Computed values

| compound | case | method | remark | formation enthalpy [eV] |
|---|---|---|---|---|
| D022 ZrAl3 | neutral aluminum on the zirconium site, Al-rich case, periodic cell with 36 atoms | r2SCAN+rVV10 | doubtful: it includes the strain energy of another functional's geometry | 0.90 |